A (011)-oriented surface of PdU2S4 (space group Fdd2) (outermost layer S, subsurface Pd) was studied in DFT (r2SCAN), where its work function equals 4.98 eV.